RuAl(110) (clean surface), Pt atom (bonded to 4 C, and to 2 Ru and Al of the surface) of intact adsorbed Pt(MeCp)Me3, areal coverage of 1.00 per square nanometer | r2SCAN ΔSCF on r2SCAN+rVV10 geometries (remark: not checked against measurements; partly dissociated, with a bond stretched by over 18%; at best metastable, as a reacted form is lower; less sure for a transition metal in a compound) | core-level Pt 4f7/2 binding-energy shift (relative to Pt bonded to 8 C in gaseous Pt(MeCp)Me3, after adding the adsorbate-free surface's work function) -1.83 eV | initial-state part of the Pt 4f7/2 shift (relative to Pt bonded to 8 C in gaseous Pt(MeCp)Me3, after adding the adsorbate-free surface's work function) 1.04 eV | final-state (screening) part of the Pt 4f7/2 shift (relative to Pt bonded to 8 C in gaseous Pt(MeCp)Me3, after adding the adsorbate-free surface's work function) -2.87 eV